DFT results

HgO (space group P3221) | r2SCAN+rVV10 | energy of formation -0.44 eV per atom [experiment: formation enthalpy = -89.54 kJ/mol (red hexagonal)]
Fr2HCl (space group No. 166) | PBEsol | bulk modulus 11 GPa
Y5Ir2 (space group C2/c), (001) surface, 3.5 Å film | HSE06 (remark: doubtful: it includes the strain energy of another functional's geometry) | surface energy 1.12 J/m²
BaIrPtGa2(100) surface (space group No. 129), 6.6 Å film | HSE06 (remark: doubtful: it includes the strain energy of another functional's geometry) | surface energy 1.01 J/m²
MgIn4Ga4 (space group No. 139), H_i^× defect, 27-atom cell, from the pure elements | r2SCAN+SOC (remark: doubtful: it includes the strain energy of another functional's geometry) | defect formation energy 1.24 eV
La2PdAgGe2 (space group No. 187) | PBEsol | lowest optical phonon at the zone centre (negative if imaginary) -36.55 cm⁻¹
eta-Nb3Cr3C, W_Nb defect, 1 in 12 | BEEF-vdW (remark: doubtful: it includes the strain energy of another functional's geometry) | substitution energy 0.44 eV
LaAlS3 (space group No. 167) | LDA | volume 19.5 Å³ per atom
Ta2Al3(100) surface (space group No. 43), 6.8 Å film | r²SCAN | density of states within about 0.2 eV of the Fermi level 0.475 states/eV per atom
InNbO4 (space group No. 13) | B3LYP | calculated widest gap near the Fermi level 5.114 eV | calculated gap between filled and empty levels 5.114 eV
Y5P4S (space group No. 87) | HSE06 (remark: doubtful: it includes the strain energy of another functional's geometry) | energy of formation -2.00 eV per atom
Ga4NP2As (space group No. 115), Se_As defect, 1 in 4 | MS1 | calculated widest gap near the Fermi level 0.477 eV | calculated gap between filled and empty levels 0.000 eV
MgAu8Ga2 (space group P-1), neutral Ga-on-Au antisite (site 4 of 4), 33-atom cell | LDA | density of states within about 0.4 eV of the Fermi level 0.277 states/eV per atom
Sc3Ir2Co (space group P-3m1), neutral Ir vacancy (site 1 of 3), 36-atom cell | PBEsol | density of states within about 0.4 eV of the Fermi level 0.415 states/eV per atom | net spin moment of the cell 0.000 μB | largest spin moment on one atom 0.000 μB
YScAg4(101) surface (space group No. 123), 10.0 Å film | HSE06 (remark: doubtful: it includes the strain energy of another functional's geometry) | surface energy 1.39 J/m²
IrMnO4 (space group No. 109) | r²SCAN | largest spin moment on one atom 2.559 μB
KRuO3 (space group P21/c), (010) surface, 8.2 Å film | N12-SX (remark: doubtful: the cells may be in different spin or electronic states, so their differences needn't come from the stated change) | largest spin moment on one atom 0.610 μB
CrPdP, thin film exposing the (10-10) face, about 11 Å thick, with Mn for the outermost Cr | PBEsol | work function 4.29 eV
NbWMo2C2(001) surface (space group No. 4), 12.1 Å film | SevenNet-l3i5 (machine-learned potential) | surface energy 3.01 J/m²
IrCo2Cu2Al5 (space group No. 12) | SevenNet-0 (machine-learned potential) | volume 13.7 Å³ per atom
Nb2VMo(110) surface (space group No. 225), 6.7 Å film | BLYP (remark: doubtful: it includes the strain energy of another functional's geometry) | surface energy 1.91 J/m²
Mo2SnS6 (space group No. 156), Fe_Mo defect (site 1 of 2), 1 in 8 | LDA (remark: doubtful: the moment doesn't fit the electron count, so bands are partly filled on this k-mesh) | net spin moment of the cell 2.125 μB | largest spin moment on one atom 1.936 μB
Zr5ZnSn3 (space group No. 193), Ga_Zn defect, 1 in 4 | PBEsol | density of states within about 0.4 eV of the Fermi level 0.676 states/eV per atom
SrSnO3 (space group R-3c) | HSE06 | calculated widest gap near the Fermi level 3.515 eV | calculated gap between filled and empty levels 3.515 eV [experiment: SrSnO3 (Pnma): band gap = 3.93 eV]